{"compound": "an O vacancy with added NH near the interface of amorphous Al2O3 on amorphous InGa3Zn2O8", "system": "0.3 Å into the amorphous InGa3Zn2O8 from interface 1", "method": "TASK", "remark": "one site in one model; shallow levels aren't counted; the passivant doesn't stay bonded at the defect", "preferred charge state for a Fermi level at the valence band top of amorphous InGa3Zn2O8 [e]": 1, "stable charge state at the CBM of amorphous InGa3Zn2O8 [e]": 0.00}